Calculated properties

According to DFT-PBEsol, the (11-20) surface of SnSiGe2 [R3m] (4.1 Å film, hydrogen-capped) has a surface formation energy with respect to the bulk and H₂ molecules of 0.274 J/m^2.
At the PET-OMAD-S (machine-learned potential) level, the SiGe(11-20) surface [P-3m1, no. 164] (film thickness: 9.9 Å, termination: H) shows a surface formation energy with respect to the bulk and H₂ molecules of 0.214 J/m^2.
At the DFT-PBEsol level, the (110) surface of 3C-SiC [F-43m] (10.8 Å film, hydrogen-capped) shows a surface formation energy with respect to the bulk and H₂ molecules of -0.045 J/m^2.
According to DFT-PBEsol, the alpha-Sn(110) surface [Fd-3m, no. 227] (film thickness: 9.2 Å, termination: H) has a surface formation energy with respect to the bulk and H₂ molecules of 0.473 J/m^2.
At the PET-OMat-S (machine-learned potential) level, the (001) surface of SnGe3 [C2/m] (7.2 Å film, hydrogen-capped) shows a surface formation energy with respect to the bulk and H₂ molecules of 0.533 J/m^2.
At the SevenNet-0 (machine-learned potential) level, the SnGe(010) surface [Imm2, no. 44] (film thickness: 13.1 Å, termination: H) shows a surface formation energy with respect to the bulk and H₂ molecules of 0.175 J/m^2.
According to DFT-PBEsol, the Sn₂GeSi(11-20) surface [R3m, no. 160] (film thickness: 6.4 Å, termination: H) has a surface formation energy with respect to the bulk and H₂ molecules of 0.190 J/m^2.
According to PBE+D3(BJ), a (10-10)-oriented surface of lonsdaleite (C) (film thickness: 6.5 Å, termination: H) has a surface formation energy with respect to the bulk and H₂ molecules of -0.470 J/m^2.
At the DFT-PBE level, the (110) surface of diamond-cubic Ge [Fd-3m] (6.0 Å film, hydrogen-capped) shows a surface formation energy with respect to the bulk and H₂ molecules of 0.347 J/m^2.
According to DFT-PBE, the Si₂GeSn(11-20) surface [P3m1, no. 156] (film thickness: 8.1 Å, termination: H) (remark: doubtful: it includes the strain energy of another functional's geometry) has a surface formation energy with respect to the bulk and H₂ molecules of 0.101 J/m^2.
According to DFT-PBEsol, the SiSn(11-20) surface [P3m1, no. 156] (film thickness: 8.5 Å, termination: H) (remark: doubtful: the reference from which the result counts may be unsound) has a surface formation energy with respect to the bulk and H₂ molecules of 0.302 J/m^2.
At the PET-OMAD-S (machine-learned potential) level, the (11-20) surface of SnSi2Ge3 [P3m1] (8.1 Å film, hydrogen-capped) shows a surface formation energy with respect to the bulk and H₂ molecules of 0.206 J/m^2.
According to PET-OMat-S (machine-learned potential), the (10-10) surface of R8 Si [R-3] (6.1 Å film, hydrogen-capped) has a surface formation energy with respect to the bulk and H₂ molecules of 0.007 J/m^2.
At the vdW-DF-cx level, the GeSi₂(001) surface [C2/m, no. 12] (film thickness: 19.2 Å, termination: H) (remark: doubtful: it includes the strain energy of another functional's geometry) shows a surface formation energy with respect to the bulk and H₂ molecules of 0.296 J/m^2.